## Cs3LuI6 [C2]
r2SCAN+rVV10 results
net spin moment: 0.00 μ_B/atom